Computed values

alpha-Al2O3, Zn–C defect pair (Zn_Al–C_Al), charge +2, spin 1, about C1 symmetry, nucleus: O with 4 Al at 1.86 to 2.03 Å, 2.54 Å from the atom with the most spin by hybrid DFT (HSE06) => ¹⁷O A-tensor eigenvalue of smallest magnitude 1.03 MHz, oxygen-17 hyperfine interaction tensor eigenvalue with the middle absolute value 1.05 MHz, principal component of A(¹⁷O) with the largest absolute value -20.3 MHz, core-polarisation term of the isotropic ¹⁷O HFCC 5.80 MHz
monoclinic HfO2 in P21/c, Pd on Hf's site, charge -3, spin 1/2, about C1 symmetry, nucleus: O with 2 Hf at 1.95 to 2.02 Å and 1 Pd at 2.15 Å, 2.15 Å from the atom with the most spin by hybrid DFT (HSE06) => ¹⁷O A-tensor eigenvalue of smallest magnitude -48.8 MHz, oxygen-17 hyperfine interaction tensor eigenvalue with the middle absolute value -49.1 MHz, principal component of A(¹⁷O) with the largest absolute value -72.5 MHz, core-polarisation term of the isotropic ¹⁷O HFCC 5.51 MHz
ordered Hf0.5Zr0.5O2 in #7, H–Y defect pair (H_i–Y_Zr), polar orthorhombic phase, Hf and Zr in alternate (001) planes, charge +1, spin 1/2, about C1 symmetry, nucleus: O with 2 Hf at 2.10 to 2.15 Å, 1 O at 2.34 Å and 1 Y at 2.40 Å, with the most spin by hybrid DFT (HSE06) (remark: a lower, rearranged state exists) => ¹⁷O A-tensor eigenvalue of smallest magnitude 42.3 MHz, oxygen-17 hyperfine interaction tensor eigenvalue with the middle absolute value 43.7 MHz, principal component of A(¹⁷O) with the largest absolute value -242 MHz, core-polarisation term of the isotropic ¹⁷O HFCC 81.5 MHz
monoclinic ZrO2 in P21/c, Ga on Zr's site next to Hf on Zr's site, charge 0, spin 1/2, about C1 symmetry, nucleus: O with 3 Zr at 2.05 to 2.21 Å, 2.72 Å from the atom with the most spin by hybrid DFT (HSE06) (remark: a lower, rearranged state exists) => ¹⁷O A-tensor eigenvalue of smallest magnitude -1.76 MHz, oxygen-17 hyperfine interaction tensor eigenvalue with the middle absolute value -2.13 MHz, principal component of A(¹⁷O) with the largest absolute value -27.2 MHz, core-polarisation term of the isotropic ¹⁷O HFCC 7.01 MHz
MgO, vacancy–N defect pair (V_O–N_O), charge +2, spin 1/2, about C2 symmetry, nucleus: O with 6 Mg at 2.06 to 2.18 Å, 2.89 Å from the atom with the most spin, mean of 2 alike by hybrid DFT (HSE06) => ¹⁷O A-tensor eigenvalue of smallest magnitude -0.74 MHz, oxygen-17 hyperfine interaction tensor eigenvalue with the middle absolute value -0.87 MHz, principal component of A(¹⁷O) with the largest absolute value -14.4 MHz, core-polarisation term of the isotropic ¹⁷O HFCC 3.49 MHz